Simulation summary

compound & symmetry & method & remark & electronic heat conductivity λ$_{e}$ at 300 K by the Wiedemann–Franz–Lorenz law [W/mK] & K/G & v$_{l}$ [km s⁻¹] & v$_{t}$ [km s⁻¹] & average sound velocity [km s⁻¹] & Debye temperature [K] & lower limit of lattice thermal conductivity [W/mK] \\
\hline
HfGe2 & Fddd & r2SCAN meta-GGA & metallic, and in good metals electrons carry most of the heat & 50 & 1.40 & 4.86 & 2.94 & 3.25 & 373 & 0.88 \\
ZrNiCuSi$_{2}$ & I$\bar{4}$m2 & r2SCAN meta-GGA & metallic, and in good metals electrons carry most of the heat & 59 & 1.84 & 6.76 & 3.80 & 4.23 & 524 & 1.4 \\